Computed values

compound	space group	system	observed	functional	remark	result
LiAg2	P2/m, #10	-	-	SevenNet-l3i5 (machine-learned potential)	-	lowest zone-center optical phonon frequency (negative if imaginary) 49.49 cm⁻¹
TiPtSi2	Pmmm, #47	-	-	GGA-PBEsol	-	lowest zone-center optical phonon frequency (negative if imaginary) 51.47 cm⁻¹
L12 Ni3In	-	-	-	MACE-MPA-0 (machine-learned potential)	-	lowest zone-center optical phonon frequency (negative if imaginary) 119.7 cm⁻¹
WZrSSe3	P3m1, #156	-	-	GFN1-xTB (tight binding)	doubtful: it relaxed to a cell whose proportions differ from the given one's by over 8%	lowest zone-center optical phonon frequency (negative if imaginary) 17.65 cm⁻¹
tetragonal perovskite BaTiO3	-	biaxial ε_∥ = +1%, (100) plane	unstrained BaTiO3 (P4mm): electronic permittivity = 5.4; unstrained BaTiO3 (perovskite, P4mm): refractive index = 2.4	r²SCAN	-	lowest zone-center optical phonon frequency (negative if imaginary) -179.3 cm⁻¹; direction-averaged optical dielectric constant 5.379; mean long-wavelength refractive index 2.319
wurtzite ZnSe	-	biaxial ε_∥ = +2%, (0001) plane	-	Stillinger-Weber (force field)	-	lowest zone-center optical phonon frequency (negative if imaginary) 73.57 cm⁻¹
In4Se3S	Pm-3m, #221	uniaxial [111] strain of -1.5%	-	PET-OMat-S (machine-learned potential)	-	lowest zone-center optical phonon frequency (negative if imaginary) 10.67 cm⁻¹
Sc2CuGeN4	P-6m2, #187	-	-	PET-OMAD-S (machine-learned potential)	-	lowest zone-center optical phonon frequency (negative if imaginary) 60.37 cm⁻¹
Sc2InN3	P-3m1, #164	biaxial ε_∥ = +2%, (0001) plane	-	DFT-LDA	-	lowest zone-center optical phonon frequency (negative if imaginary) 117.7 cm⁻¹; direction-averaged optical dielectric constant 9.614
ZrSi3C4	P3m1, #156	-	-	MACE-MPA-0 (machine-learned potential)	-	lowest zone-center optical phonon frequency (negative if imaginary) 68.77 cm⁻¹
InPS4	I-4, #82	(100) biaxial strain, ε_∥ = +1.5%, ε_⊥ = 0	unstrained InPS4 (I-4): refractive index = 2.475 (at 546 nm, along c)	r²SCAN	-	lowest zone-center optical phonon frequency (negative if imaginary) 80.00 cm⁻¹; direction-averaged optical dielectric constant 4.993; mean long-wavelength refractive index 2.234
HgZnF4	Cmmm, #65	-	-	SevenNet-0 (machine-learned potential)	-	lowest zone-center optical phonon frequency (negative if imaginary) 27.76 cm⁻¹
MgOsO3	R-3, #148	-	-	PET-OMat-S (machine-learned potential)	-	lowest zone-center optical phonon frequency (negative if imaginary) 136.5 cm⁻¹
CGeSi14	P-42m, #111	-	-	MACE-MPA-0 (machine-learned potential)	-	lowest zone-center optical phonon frequency (negative if imaginary) 109.1 cm⁻¹
Li4Cl3Br	Cmmm, #65	-3% strain along [100], no Poisson relaxation	-	PET-OMAD-S (machine-learned potential)	-	lowest zone-center optical phonon frequency (negative if imaginary) 95.97 cm⁻¹
Hf3ZrTi2N6	Pm, #6	-	-	PET-OMAD-S (machine-learned potential)	-	lowest zone-center optical phonon frequency (negative if imaginary) 118.9 cm⁻¹
hexagonal close-packed Tl	-	biaxial ε_∥ = -1%, (0001) plane	-	GGA-PBE	doubtful: the k-mesh, or the interpolation on it, may be too coarse	lowest zone-center optical phonon frequency (negative if imaginary) 29.90 cm⁻¹
Pt8GeSi3	P2/m, #10	-	-	PET-OMAD-S (machine-learned potential)	-	lowest zone-center optical phonon frequency (negative if imaginary) 47.70 cm⁻¹
CoNiSn2	Pnnm	-	-	PET-OMat-S (machine-learned potential)	-	lowest zone-center optical phonon frequency (negative if imaginary) 61.00 cm⁻¹
MgZnO2	R-3m, #166	biaxial ε_∥ = +2.4%, (0001) plane	-	GGA-PBEsol	-	lowest zone-center optical phonon frequency (negative if imaginary) 153.3 cm⁻¹; direction-averaged optical dielectric constant 4.132; mean long-wavelength refractive index 2.033; linear birefringence (e-ray index minus o-ray index) -0.037
Co2InSb	P21, #4	-	-	PET-OMat-S (machine-learned potential)	-	lowest zone-center optical phonon frequency (negative if imaginary) 37.60 cm⁻¹
Ta3Mo3N4	P4mm	-0.5% uniaxial strain along [110]	-	GGA-PBE	-	lowest zone-center optical phonon frequency (negative if imaginary) 74.01 cm⁻¹
Pb3ZrHf2O9	Cmmm, #65	-	-	SevenNet-0 (machine-learned potential)	-	lowest zone-center optical phonon frequency (negative if imaginary) -126.8 cm⁻¹
V4P	Pm-3m	-	-	PET-MAD-S 1.6 (machine-learned potential)	-	lowest zone-center optical phonon frequency (negative if imaginary) -58.42 cm⁻¹